{"compound": "Ag32Sn7MoSe32", "space_group": "Cm", "method": "r2SCAN+rVV10", "calculated energy band gap [eV]": 0.19}
{"compound": "tetragonal InZnTi2(001)", "space_group": "P4/mmm, no. 123", "method": "r²SCAN", "surface energy σ [J/m²]": 1.97}
{"compound": "Ag2GaAlO4", "space_group": "P-3m1", "system": "neutral O vacancy", "method": "r²SCAN", "change in net magnetic moment per vacancy [Bohr magnetons]": 0.00}
{"compound": "monoclinic InZnAgSe3(010)", "space_group": "Cm, no. 8", "method": "r2SCAN+rVV10", "VBM depth below vacuum [eV]": 5.74}
{"compound": "Ni2Ir", "space_group": "Immm", "method": "r²SCAN", "volumetric mass density [g/cm3]": 14.28, "formation energy with respect to competing phases [meV atom⁻¹]": 33, "cohesive energy Ec [eV/atom]": 5.46, "density of states at the Fermi level [per eV per atom]": 0.84}
{"compound": "monoclinic TaLaN3", "space_group": "P21/c, no. 14", "system": "V_Ta^{0}", "method": "r²SCAN", "change in net magnetic moment per vacancy [Bohr magnetons]": 1}
{"compound": "Ag2HgGeTe3S", "space_group": "Cm", "system": "Ni on Ag's site", "method": "the study of a defect (r2SCAN+rVV10, against HSE06's band edges)", "ΔEf of the defect at midgap under optimal growth conditions for its formation [eV]": 0.81}
{"compound": "cubic AuRuSc2(111)", "space_group": "Fm-3m, no. 225", "method": "r2SCAN+rVV10", "workfunction [eV]": 3.65}